Computed values

| formula | symmetry | case | theory | theoretical band gap [eV] | observed |
|---|---|---|---|---|---|
| germanium disulfide | No. 43 | -1.6% uniaxial strain along [010] | HSE | 3.47 | unstrained GeS2 (phase not stated): band gap 3.4 eV |